Computed values

K2Na2ZnAs2 [R-3m]
functional: r2SCAN+rVV10
electrons per atom (filled shells, As 4p): 4.7
band centre from the valence band top (filled shells, As 4p): -1.04 eV

La7BBr12 [R-3]
functional: r2SCAN+rVV10
field gradient Vzz (B): 0.009 ×10²¹ V/m²
field gradient's asymmetry (B): 0.00
quadrupole coupling size (B): 0.0087 MHz
highest NQR line (B): 0.0044 MHz

Ti6GaGe [P-6m2]
functional: DFT (r2SCAN)
unscreened plasma energy of free electrons: 2.43 eV
least unscreened plasma energy over polarisations: 2.17 eV
lowest plasmon: 16.60 eV
sunlight absorbed by an opaque piece: 42 %
daylight through a 10 nm film: 21 %
width of hyperbolic range: 0.00 eV

hexagonal Pd₂Ni₆LaCaB₂ [No. 191]
functional: DFT (r2SCAN)
absorption of a small sphere in water (400 to 700 nm): 16 μm²/μm³
absorption of a small sphere in water (700 to 1350 nm): 6.1 μm²/μm³